Computed values

β-silicon nitride in P6_3/m, Pt_Si, charge -3, spin 1/2, about C1 symmetry, nucleus: N with 3 Si at 1.70 to 1.82 Å, 3.02 Å from the atom with the most spin by DD-PBE0 on HSE06 geometries -> ¹⁴N Fermi contact hyperfine constant 4.41 MHz, nitrogen-14 anisotropic hyperfine parameter (A∥ − a)/2 0.61 MHz, ¹⁴N NQCC -2.04 MHz, spin density integrated over the atom's Voronoi cell 0.012 electrons